Formula  Case  Theory  Remark  Net s spin on the atom (in its PAW sphere) [electrons]  Net p spin on the atom (in its PAW sphere) [electrons]  Net d spin on the atom (in its PAW sphere) [electrons]
non-crystalline InGaZnO₄  Ga atom (neighbours O at 1.79, 1.83, 1.88 and 1.89 Å; nearest metal Ga at 3.08 Å; 4.19 Å from the defect) at interstitial H (charge 0; as H on metal; nearest metals Zn at 1.7 Å, Zn at 2.7 Å, Zn at 2.8 Å, Ga at 2.9 Å and Zn at 3.0 Å)  HSE06 on r²SCAN geometries  a learned potential made the glass; this form is never the stable one in HSE06  0.001  0.004  0.002